Simulation summary

HSE06 on r2SCAN+rVV10 geometries run on Y-doped polar orthorhombic Hf0.5Zr0.5O2 (Pca2₁) with Y on 12.5% of cation sites and charge-compensating vacancies on 3.12% of O sites, (001) film at +2% biaxial strain, one quasi-random Hf14Zr14Y4O62 cell, uniform polarization reversal with the polar and spacer layers swapping roles (remark: not checked against measurements) finished: polarization switching barrier = 32.3 meV per formula unit